| Compound | Symmetry | Case | Functional | Result |
|---|---|---|---|---|
| tetragonal titanium aluminum nitride (TiAlN) | I4̄m2 | (100) surface, slab thickness = 6.2 Å | PET-MAD-S 1.6 (machine-learned potential) | surface formation energy 1.24 J/m² |
| Ti4C2SbP | P-6m2 | - | HSE06 | N(E) within ~0.2 eV of EF 0.405 states/eV per atom |